Computed values

* LiY3S3Se2 in P-62m: DFT-PBE theoretical band gap Eg 2.07 eV
* MnNi2Cl6 in C2/m: vdW-DF-cx (remark: doubtful: it includes the strain energy of another functional's geometry) enthalpy of formation -0.93 eV per atom
* NiRuGe2 in P2_1, monoclinic, (001)-oriented surface, 4.7-Å-thick slab: DFT-PBEsol vacuum work function 4.79 eV
* ordered Zr0.5Ti0.5N in P-6m2, hexagonal, (11-20)-oriented surface, 6.2-Å-thick slab: DFT-PBE vacuum work function 3.52 eV
* Si6CSn5 in Cm, monoclinic: DFT-r2SCAN (remark: doubtful: it includes the strain energy of another functional's geometry) enthalpy of formation 0.35 eV per atom
* TaNbWVO8 in Pm: DFT (LDA) theoretical band gap Eg 0.00 eV
* InGaSb2 in P3m1, (11-20) surface, 8.9 Å film: DFT-PBEsol electron affinity 3.87 eV
* reidite (ZrSiO4), (001)-oriented surface, 10.6-Å-thick slab: RPBE valence band maximum below the vacuum level 7.25 eV